Calculated properties

RbTlFe2Br8 (P-1, No. 2)
functional: r2SCAN+U+rVV10 shifted to the HSE06 gap
refractive index at long wavelengths: 1.89
electronic permittivity: 3.59
refractive index at 589 nm: 2.00
birefringence at long wavelengths: 0.061
birefringence at 589 nm: 0.074
Abbe number: 8.6

FrTcF8 (P4/nmm, No. 129)
functional: r2SCAN
mean electron mass: 12.00 m_e